DFT results

With r2SCAN with HSE06 band edges, we obtain for cobalt incorporated on the germanium sublattice (Co_Ge) in GeS2 (I-42d) a photoluminescence linewidth at room temperature for recombination of a conduction-band electron with the defect in charge state 0 of 0.37 eV.